Calculated properties

compound	space group	system	method	electron affinity χ [eV]
rutile MgF2	P42/mnm	(001) surface, 7.5 Å film	r²SCAN+D3(BJ)	1.27